{"compound": "H at an O vacancy near the interface of SiO2 with Si-strained Si0.75Ge0.25(001)", "system": "a-SiO2 side of interface 1, d = 0.4 Å", "method": "r2SCAN", "remark": "one site in one model; one charge is only metastable; its rebonding leaves an atom further out short of a bond; its depth differs with its charge; the same calculation in HSE06 missed its lab check", "thermodynamic charge-state transition energy (0/-1) from the valence band top of Si0.75Ge0.25 [eV]": 0.69}
{"compound": "silicon dangling bond backed by one germanium, one oxygen and one silicon atom near the interface of HfO2/SiO2 on Si0.5Ge0.5(001) strained to the silicon lattice", "system": "0.4 Å into the Si0.5Ge0.5 from interface 4, the lower (001) face of Si0.5Ge0.5 against SiO2, total charge 0, reaction: Si• + H2O → Si-OH + H", "method": "LC-ωPBE", "remark": "one path at one site in one model; the molecule starts bonded to another atom; the released atom ends up bonded, not free; not checked against measurements", "forward reaction barrier [eV]": 1.60, "ΔE = E_final − E_initial [eV]": -0.27}
{"compound": "glassy TiSi2O6", "system": "one HCl molecule, at one cell's bottleneck, in a ring of 2 Ti, 4 Si and 6 O atoms, centred 1.8 Å from the nearest atom of the undisturbed glass, closest contact H to O 2.14 Å", "method": "r²SCAN on r²SCAN+rVV10 geometries", "remark": "not checked against measurements; a learned potential made the glass; for the intact gas, which may also react with the glass; counted from a lower form of the glass", "migration barrier from the lowest-energy site to the highest saddle point on the most favorable path through the glass [eV]": 1.86}
{"compound": "α-cristobalite SiO2(101) surface with 4.9 single silanol groups/nm²", "system": "reaction O-Si(SiCl3)Cl2* + glycol → O-Si(SiCl3)Cl(OCH2CH2OH)* + HCl (co-reactant's ligand exchange; following O-H* + Si2Cl6 → O-Si(SiCl3)Cl2* + HCl; the grafted Si is bonded to one O of the surface; SiCl3 = trichlorosilyl), simulation box cross-sectional area: 1.63 nm2", "method": "r²SCAN+rVV10", "remark": "charges from the smooth valence density", "atoms-in-molecules (Bader) charge on the reacting silicon in the activated complex [e]": 2.43, "atoms-in-molecules (Bader) charge on the reacting chlorine in the activated complex [e]": -0.73}
{"compound": "reaction RuCp2* → Ru(cyclo[CCHCHCHCH])(Cp)* + H* on Al-terminated RuAl(100) precovered with 3.1 CH3CH(CH2)CH3 per nm²", "system": "slab area 1.61 × 10⁻¹⁴ cm² per cell", "method": "harmonic transition-state theory on r²SCAN+rVV10//rev-vdW-DF2", "remark": "the same calculation in rev-vdW-DF2 missed its lab check on clean surfaces' barriers; the saddle has no imaginary mode on a rigid slab; may be too fast, as any rise to the separated fragments isn't counted", "log10 k_fwd (s⁻¹) at 200 °C": -0.6, "log10 k_fwd (s⁻¹) at 300 °C": 1.6, "log10 k_fwd (s⁻¹) at 400 °C": 3.2, "common logarithm of the reaction probability per surface collision from the gas phase at 300 °C, layer blocking not included": -9.4}
{"compound": "gallium(III) antimonide", "space_group": "F-43m, cubic", "system": "constant hydrostatic P = 4 GPa, tension ∥ [111], other σij relaxed, σ and ε referenced to the state under P alone", "method": "r2SCAN", "transverse strain along [1-10] at 15% tensile strain [%]": -2.4, "transverse strain along [1-10] at 17.5% tensile strain [%]": -2.6, "transverse strain along [1-10] at 20% tensile strain [%]": -2.9, "transverse strain along [1-10] at 22.5% tensile strain [%]": -3.1, "transverse strain along [1-10] at 25% tensile strain [%]": -3.4}
{"compound": "non-crystalline In-Zn oxide of metal composition In:Zn = 5:1", "system": "O atom (bonded to 3 In; 2.41 Å from the defect) at interstitial H (charge -1; as a hydroxyl; nearest metals In at 2.6 Å, In at 3.0 Å, In at 3.0 Å, In at 3.3 Å and In at 3.3 Å)", "method": "LAK on r²SCAN geometries", "remark": "such values missed their lab check; a learned potential made the glass; the structure isn't a minimum in HSE06; it may ionize in a larger cell; metals trap two of the electrons, and in HSE06 such forms are almost never as stable as charge +1; includes a lasting rearrangement of the glass", "NQCC C_Q for ¹⁷O [MHz]": 3.42}
{"compound": "Bi_3 on clean Si(100)-p(2×2) with buckled dimers", "system": "lowest-energy isomer identified, without surface reaction", "method": "rev-vdW-DF2", "remark": "the same calculation in r2SCAN+rVV10 missed its lab check", "binding energy per atom relative to isolated adatoms (positive = bound) [eV]": 0.59, "binding energy of one atom to the rest of the adsorbed cluster, relative to an isolated adatom (positive if bound) [eV]": 0.20, "per-atom atomisation energy of the adsorbed cluster into gas-phase atoms, leaving the clean slab [eV]": 3.34}
{"compound": "β-Si3N4(0001) (NH2: 6.0 nm⁻², NH: 6.0 nm⁻²)", "system": "band of the antisymmetric Si-N stretch of NH bonded to two Si (2 modes per cell) at the reacting site before the step N-H* + MoF6 → N-MoF5* + HF, computational cell 1.5 nm² in area", "method": "rev-vdW-DF2", "remark": "such values missed their lab check in r2SCAN+rVV10; other bonds also changed, which the equation doesn't show; less sure, as it couples to atoms that were held", "ω_harm (intensity-weighted mean) [cm⁻¹]": 924}
{"compound": "a Ge dangling bond (backed by two Si and one Ge) near the interface of SiO2 on relaxed Si0.25Ge0.75(001)", "system": "0.9 Å into the Si0.25Ge0.75 from interface 1, total charge 0, reaction: Ge-H + H′2 → Ge-H′ + HH′", "method": "RPBE", "remark": "one path at one site in one model; the same calculation in HSE06 missed its lab check", "forward reaction barrier [eV]": 2.95}
{"compound": "(Sc, W)-codoped t-HfO2 (P42/nmc) with dopants on 6.25% and 3.12% of cation sites, respectively", "system": "relaxed lattice parameters and positions (zero stress), one Hf29Sc2WO64 SQS, no configurational averaging", "method": "r2SCAN", "remark": "the same calculation in r2SCAN+rVV10 missed its lab check; the tetragonal cell has distorted in this method", "energy relative to the polar orthorhombic Pca2_1 phase [meV per formula unit]": 64.5}
{"compound": "aqueous Si(OH)3-OSi(NH2)3 + HF + H3O⁺ reaction (Si–O cleavage, silicon oxynitride cluster model)", "system": "3 additional explicit water molecules, 1 M preassociated etchant, alternative associative pathway, not the lowest path found", "method": "r²SCAN-D4/SMD//B3LYP-D4", "remark": "this method missed its lab check", "ΔG‡ at 25 °C (maximum rise in G from the reactants or any prior minimum) [kJ/mol]": 34.8}